Simulation summary

Task: estimate the r2SCAN ΔSCF result for a substitutional Se dopant neighboring a substitutional Zn dopant in diamond cubic Si in Fd3̄m (charge 0, atom: Se with 3 Si at 2.45 Å and 1 Zn at 2.63 Å, part of the defect) (remark: such values missed their lab check, which had only other elements; one k-point can split like atoms by about 0.3 eV).
Answer: initial-state part of the Se 3d shift (relative to Se on Si's site at charge 0) 0.20 eV